hydroxylated α-cristobalite SiO2(101) (single silanols, 4.9 OH/nm²), band of the bend of OH bonded to Si (the 3rd highest in wavenumber of 3 such; 3 modes per cell) at the reacting site before the step Hf-O-H* + ZrCl4 → Hf-O-ZrCl3* + HCl (earlier: HfCl4 binds at O-H and loses Cl as HCl, then H2O replaces the grafted group's Cl with OH, releasing HCl (three times)), slab model with a cell area of 1.6 nm²
functional: DFT-PBEsol
remark: not checked against measurements; less sure, as it couples to atoms that were held; rough, from few k-points
IR band intensity per simulation cell (sum over both field directions parallel to the surface): 91 km/mol

Si(110) with adsorbed H covering the rest of the surface, band of the Si-H stretch of SiH bonded to Ge and two Si (one mode per cell) at the reacting site before the step SiH2Cl* → SiH* + HCl(g) (at two bonded surface atoms (Ge-SiH2Cl and Ge-H)), slab model with a cell area of 1.3 nm²
functional: r²SCAN+rVV10
remark: not checked against measurements; this method's intensities are noisy on Si and Ge, and weak ones by twofold or more
per-cell infrared absorption intensity for light polarized normal to the surface: 5.8 km/mol